DFT (r2SCAN) predicts that a Ru-on-In substitution in wurtzite InP [P63mc, #186] (substitution level 1/24) has a unit cell dimension a of 4.144 Å, a length of lattice vector c of 6.839 Å, a doped-site bond distance d_avg, averaged over the 4 nearest neighbours of 2.285 Å and a change in cell volume per atom of -1.257 %.

hybrid DFT (HSE06) predicts that Rb2CdSnTe4 [I-42m, #121] has a unit cell dimension a of 8.986 Å, a length of lattice vector c of 7.485 Å, a density of 5.013 g cm⁻³, a mean nearest-neighbor separation of 3.028 Å and a shortest interatomic contact of 2.769 Å.

r2SCAN+rVV10 predicts that a Tl-on-In substitution in In2ZrF6 [P-3m1, #164] (dopant: Tl, 16.7%) has a unit cell dimension a of 6.086 Å, a length of lattice vector c of 4.829 Å, a doped-site bond distance d_avg, averaged over the 3 nearest neighbours of 2.791 Å and a change in cell volume per atom of -1.805 %.

DFT (r2SCAN) predicts that a Bi-on-In substitution in MnCo2InN [P2/m, #10] (substitution level 1/6) (remark: not the ground state) has a unit cell dimension a of 3.904 Å, a unit-cell parameter b of 3.901 Å, a length of lattice vector c of 3.926 Å, a doped-site bond distance d_avg, averaged over the 12 nearest neighbours of 2.812 Å and a change in cell volume per atom of 1.386 %.

DFT (r2SCAN) predicts that a Si-on-Al substitution in RuCu3Al8 [Pm-3m, #221] (substitution level 1/32) has a unit cell dimension a of 5.766 Å, a doped-site bond distance d_avg, averaged over the 4 nearest neighbours of 2.425 Å and a change in cell volume per atom of -0.451 %.

DFT (r2SCAN) gives Sn2SbSe4 [Fdd2, #43] a unit cell dimension a of 13.95 Å, a unit-cell parameter b of 13.97 Å, a length of lattice vector c of 8.221 Å, a density of 5.595 g cm⁻³, a mean nearest-neighbor separation of 2.776 Å and a Se–neighbour distance averaged over the 4 closest atoms of 2.899 Å.

hybrid DFT (HSE06) predicts that ordered Mg0.4Cd0.4Hg0.2Te [C2, #5] has a unit cell dimension a of 14.56 Å, a unit-cell parameter b of 6.523 Å and a length of lattice vector c of 10.30 Å.

hybrid DFT (HSE06) predicts that ordered Mg0.5Cd0.25Hg0.25Se [P3m1, #156] has a unit cell dimension a of 4.298 Å, a length of lattice vector c of 13.91 Å, a density of 5.055 g cm⁻³, a mean nearest-neighbor separation of 2.612 Å and a shortest interatomic contact of 2.583 Å.

DFT (r2SCAN) predicts that Ge substituting for Al in InAlPAs [I212121] (1 in 8) has a unit cell dimension a of 5.818 Å, a unit-cell parameter b of 5.819 Å, a length of lattice vector c of 11.51 Å, a doped-site bond distance d_avg, averaged over the 4 nearest neighbours of 2.469 Å and a change in cell volume per atom of 0.854 %.

r2SCAN+D3(BJ) gives Po2Bi2Se [R-3m] a unit cell dimension a of 4.370 Å and a length of lattice vector c of 31.11 Å.

DFT (r2SCAN) gives a Rh-on-Al substitution in MnAl [Pm-3m, #221] (substitution level 1/16) a unit cell dimension a of 3.037 Å, a doped-site bond distance d_avg, averaged over the 8 nearest neighbours of 2.672 Å and a change in cell volume per atom of 0.586 %.

hybrid DFT (HSE06) predicts that Ag substituting for Al (site 2 of 2) in CaAl2O4 [P21/m] (1 in 8) has a unit cell dimension a of 5.564 Å, a unit-cell parameter b of 3.976 Å, a length of lattice vector c of 6.985 Å, a doped-site bond distance d_avg, averaged over the 6 nearest neighbours of 2.073 Å and a change in cell volume per atom of 5.043 %.